Calculated properties

compound, space group, method, result
YMg2Ti3S8, "R-3m, no. 166", r²SCAN shifted to the HSE06 gap, long-wavelength refractive index 2.68; ε∞ 7.17; long-wavelength birefringence 0.380; birefringence at a wavelength of 589 nm 0.660; direct-transition absorption onset at α = 1 × 10⁴ cm⁻¹ 1.90 eV; calculated energy difference ΔE (absorption onset minus band gap) 0.25 eV
bismuth zinc titanate (Bi2ZnTiO6), "Cm, no. 8", r²SCAN with spin–orbit coupling, r2SCAN Eg w/ SOC 1.39 eV